Calculated properties

| formula | symmetry | functional | result |
|---|---|---|---|
| tetragonal Sc$_{4}$HO$_{2}$ | P$\bar{4}$2m | r2SCAN+rVV10 | E$_{form}$ -1.84 eV/atom |
| stalderite (TlCuZn$_{2}$As$_{2}$S$_{6}$) | - | r2SCAN | net spin moment 0.00 μ_B/atom |
| orthorhombic LiAlSiS$_{4}$ | C222$_{1}$ | r2SCAN+rVV10 | V/N 21.0 Å3/atom |
| cubic scandium oxide | Ia$\bar{3}$ | HSE06 | lattice thermal conductivity along the most conductive direction at 300 K from the Boltzmann transport equation with HSE06 14.25 W/(m·K) |